DFT results

ScSbO4 (Cmmm, no. 65) by r²SCAN => mass density 5.383 g cm⁻³, mean nearest-neighbour distance 1.995 Å, lattice parameter a 6.598 Å, cell parameter along the b axis 6.879 Å, lattice constant c 3.136 Å, mean distance d_avg of the 6 nearest atoms from the Sb site 2.001 Å
PbGe2S6 (Fdd2, no. 43) by PBEsol => frequency of the lowest Γ-point optical mode (negative values denote imaginary frequencies) -41.14 1/cm
Ag2TeI4 (I4/m, no. 87), +1.6% equibiaxial strain in (100), other strain components zero by r²SCAN => frequency of the lowest Γ-point optical mode (negative values denote imaginary frequencies) 31.39 1/cm
Pb7S2Se3Te2 (R3m, no. 160) by AM05 (remark: doubtful: it includes the strain energy of another functional's geometry) => formation energy per atom -0.32 eV per atom
chalcopyrite SnMgAs2 by vdW-DF2 => calculated bandgap energy 0.00 eV
TaSnSSe3 (P3m1) by rev-vdW-DF2 => volume per atom 23.9 Å^3/atom
NbInMg4O8 (F-43m, no. 216) by HSE06+BSE => E_B of the lowest-lying direct exciton 0.642 eV, RI at 589 nm (incl. excitons) 1.977
Rh2PdAl (P4/mmm) by PBEsol => B_0 227 GPa
ZnCdSSe (Pmm2, no. 25), -1.2% (001) biaxial strain by PBEsol => strain energy 1.543 meV/atom, avg. in-plane stress (+ = tension) -0.773 GPa
SnAgBa (P-6m2, no. 187) by WC (remark: without LO-TO splitting) => highest optical phonon frequency at Γ 142 1/cm
Nb6CN2 (P312, no. 149) by BEEF-vdW => DOS within ~0.2 eV of E_F 0.349 states/eV per atom
Al4CaSrO8 (F-43m, no. 216) by PBEsol => frequency of the lowest Γ-point optical mode (negative values denote imaginary frequencies) 174.0 1/cm, mean electronic dielectric constant ε_∞ 3.474, mean long-wavelength refractive index 1.864, n_e − n_o 0.000
Rb3CsSe2 (P-4m2, no. 115) by HSE06 => calculated smallest valence-to-conduction band gap at the same k-point 2.652 eV, hole effective mass (harmonic mean over directions) 2.158 m_0
Ti2WSi2 (P4/mbm) by MS-PBEl => DOS within ~0.2 eV of E_F 0.386 states/eV per atom
GaInAu2Se2Te2 (C2, no. 5) by r²SCAN (remark: without LO-TO splitting) => highest optical phonon frequency at Γ 234 1/cm
zinc-blende aluminum phosphide, +2% [110] uniaxial strain by r²SCAN (remark: without LO-TO splitting) => highest optical phonon frequency at Γ 439 1/cm [experiment: unstrained AlP (sphalerite, F-43m): zone-centre TO phonon 439 cm⁻¹ (298 K)]
ScHf4N4 (I4/m) by PBEsol => B_0 223 GPa
HfZrSe2Te2 (P-3m1) by HSE06+D3(BJ) => volume per atom 25.7 Å^3/atom
MoWGeSi3 (P4/mmm, no. 123) by r²SCAN => formation energy per atom -0.28 eV per atom
ScY2MgN (P4/mmm, no. 123) by SCAN+rVV10 => formation energy per atom -0.91 eV per atom
LaGe5 (Immm, no. 71) by PBEsol => volume per atom 20.5 Å^3/atom
Li2TeBr6 (R-3, no. 148) by TASK => hole effective mass (harmonic mean over directions) 3.457 m_0
half-Heusler titanium cobalt antimonide, -3% strain along the [110] axis, no transverse cell relaxation by PET-OMAD-S (machine-learned potential) => strain energy 11.30 meV/atom, uniaxial stress σ (positive in tension) -7.421 GPa
CoAl2 (P4/mmm, no. 123) by PBEsol => B_0 132 GPa
SiGe (P63mc) by LDA => volume per atom 20.6 Å^3/atom
SnCdLi2TeSe3 (Cm, no. 8) by PBEsol => polycrystalline shear modulus in the Voigt-Reuss-Hill approximation 12.12 GPa, Young's modulus E in the Hill approximation 32.32 GPa, max. Γ phonon freq. (computed cell) 360.5 1/cm, ΔH_mix relative to Li2CdSnTe4 (I-42m) and Li2CdSnSe4 (I-42m) 4.059 meV/atom, Poisson's ratio ν_H in the Hill approximation 0.334, polycrystalline longitudinal sound velocity 3.218 km/s
MoV2O8 (Cmm2, no. 35), -2% (001) biaxial strain by HSE06 => calculated smallest valence-to-conduction band gap at the same k-point 2.836 eV
Sn2TeSe6 (C2/m, no. 12) by r²SCAN+rVV10 => electron effective mass 0.34 m_0
BaPtBiO6 (P312) by r²SCAN => volume per atom 16.4 Å^3/atom
PbCd4S4Se (R3m, no. 160) by HSE06 => calculated bandgap energy 1.86 eV
InGaP2 (Cmmm), at 6 GPa by N12 => calculated bandgap energy 1.36 eV [experiment: Ga0.5In0.5P (alloy, F-43m) at ambient pressure: band gap 1.9 eV (298 K, direct, random alloy (disordered Ga/In))]
HgCd5S5Se (P3m1, no. 156) by PET-MAD-S 1.6 (machine-learned potential) => volume per atom 26.0 Å^3/atom